According to r²SCAN on rescaled RPBE geometries, the N–vacancy complex in Co in #225 (ferromagnetic state, N–Co coordination number 5, including the cost of creating the vacancy, N from gaseous N2) (remark: not checked against measurements; this functional tends to overestimate metals' moments) has a solution energy without ZPE correction of 2.23 eV and a ZPE-corrected solution energy (ZPE from RPBE) of 2.25 eV. According to PBEsol, a rutile-based superlattice of TiO2 and HfO2 layered parallel to the (001) plane (layers alternately 5 and 1 cation planes thick, stress-free, space group C2/m, a ≤ b in the ideal rutile setting, mechanically clamped single-domain response at 0 K) (remark: the same calculation in r2SCAN+rVV10 missed its lab check; the rutile cell can't hold a distortion that may lower it; a very soft mode makes the permittivity uncertain normal to the layers; undoped rutile TiO2 comes out much too soft) has a smallest principal value of the zero-frequency dielectric tensor of 186, a principal static dielectric constant ε_2 (ε_1 ≤ ε_2 ≤ ε_3) of 236 and a largest principal static dielectric constant of 930. According to rev-vdW-DF2//r²SCAN+rVV10, the reaction RuCpEt(CO)2 → Ru(C5H5)(CO)2* + Et* (RuCpEt(CO)2 = dicarbonyl(cyclopentadienyl)(ethyl)ruthenium) on W(110) (clean surface) (cell footprint 1.13 nm²) (remark: r2SCAN+rVV10 missed its lab check on barriers) has an activation barrier from the adsorbed state of 0.51 eV and an apparent barrier (transition state vs. separated reactants) of -3.38 eV. According to harmonic transition-state theory on r²SCAN+rVV10//rev-vdW-DF2, the reaction W(CH3)6* → W(CH3)5* + CH3* on Si-terminated tetragonal WSi2(112) (remark: the same calculation in rev-vdW-DF2 missed its lab check on barriers) has a lg(k_fwd/s⁻¹) at 200 °C of 12.3, a lg(k_fwd/s⁻¹) at 300 °C of 12.4, a lg(k_fwd/s⁻¹) at 400 °C of 12.5, a log10 of the reverse rate constant in s⁻¹ at 300 °C, per site at unit coverages of -5.5 and a log10 of the reactive sticking coefficient at 300 °C of -0.1.